Calculations on Co diffusing by the vacancy mechanism in ZrSi2 [No. 63] (on Zr's site, paired with a vacancy of Zr, axes c < a < b) with PBEsol on r2SCAN geometries (remark: the same calculation in r2SCAN missed its lab check) yield an activation energy for diffusion with a frozen-in vacancy concentration of 3.07 eV.
With r²SCAN, we obtain for Mg migration by the vacancy mechanism in Ru2Al3 [I4/mmm] (on Al's site, paired with a vacancy of Al) (remark: this method missed its lab check; an upper bound) an activation energy for diffusion with a frozen-in vacancy concentration of 1.00 eV.
Calculations on Na diffusing by the vacancy mechanism in AlOs [No. 221] (on Os's site, paired with a vacancy of Os) with optB86b-vdW on r2SCAN geometries (remark: the same calculation in r2SCAN missed its lab check; an upper bound) yield an activation energy for diffusion with a frozen-in vacancy concentration of 2.49 eV.
Calculations on Ag diffusing by the vacancy mechanism in IrSi [No. 62] (on Ir's site, paired with a vacancy of Ir, axes b < a < c) with RPBE on r2SCAN geometries (remark: the same calculation in r2SCAN missed its lab check; an upper bound) yield an activation energy for diffusion with a frozen-in vacancy concentration of 2.87 eV.